r2SCAN+rVV10 gives tetragonal (P42/nmc) HfO2 with Si on 6.25% of the cation sites (clamped to the polar phase's (111) plane at +2% biaxial strain, in its own lowest orientation, one quasi-random Hf30Si2O64 cell) (remark: not checked against measurements; the tetragonal cell is distorted, and is tetragonal only on average) a mean optical permittivity of 4.61.
DFT (PBEsol) gives polar orthorhombic (Pca21) HfO2 with Al on 6.25% of the cation sites, Y on 6.25% of the cation sites and compensating vacancies on 3.12% of the O sites (stress-free, one quasi-random Hf28Al2Y2O62 cell) (remark: not checked against measurements; the polar phase is strongly distorted) a mean optical permittivity of 4.95.
DFT (PBEsol) gives cation–anion co-doped tetragonal Hf0.5Zr0.5O2 (P42/nmc) with La on 6.25% of cation sites and F on 3.12% of anion sites (no applied stress, one SQS realization with cell contents Hf15Zr15La2O62F2) (remark: not checked against measurements) a mean optical permittivity of 5.27.
DFT (PBEsol) gives Sb-doped polar orthorhombic ZrO2 (Pca2₁) with Sb on 18.8% of cation sites and charge-compensating vacancies on 4.69% of O sites (no applied stress, one SQS realization with cell contents Zr26Sb6O61) (remark: not checked against measurements) a mean optical permittivity of 5.85.
r2SCAN meta-GGA predicts that V:ZrO2, tetragonal P42/nmc, 12.5% cation-site substitution with 3.12% cation-site vacancies as charge compensation (no applied stress, one SQS realization with cell contents Zr27V4O64) (remark: not checked against measurements; the tetragonal cell is distorted, and is tetragonal only on average) has a mean optical permittivity of 5.17.
HSE06 hybrid DFT predicts that monoclinic (P21/c) Hf0.5Zr0.5O2 with Al on 6.25% of the cation sites, Ga on 6.25% of the cation sites and compensating vacancies on 3.12% of the O sites (stress-free, one quasi-random Hf14Zr14Al2Ga2O62 cell) (remark: not checked against measurements) has a mean optical permittivity of 4.24.
r2SCAN meta-GGA predicts that tetragonal (P42/nmc) Hf0.5Zr0.5O2 with Sc on 12.5% of the cation sites and compensating vacancies on 3.12% of the O sites (clamped to the polar phase's (111) plane at +2% biaxial strain, in its own lowest orientation, one quasi-random Hf14Zr14Sc4O62 cell) (remark: not checked against measurements; the tetragonal cell is distorted, and is tetragonal only on average) has a mean optical permittivity of 4.77.
DFT (PBEsol) gives cation-codoped polar orthorhombic ZrO2 containing Al (3.12% of cation sites) and Ta (3.12% of cation sites) (no applied stress, one SQS realization with cell contents Zr30AlTaO64) (remark: not checked against measurements) a mean optical permittivity of 5.49.